DFT results

r²SCAN+rVV10 with HSE06 band edges predicts that the tetragonal SnO₂(110)/tetragonal Cu₂CdSnTe₄(101) heterointerface has a barrier height for holes going from SnO₂ to Cu₂CdSnTe₄ of -2.95 eV and a barrier height for electrons going from Cu₂CdSnTe₄ to SnO₂ of -0.61 eV.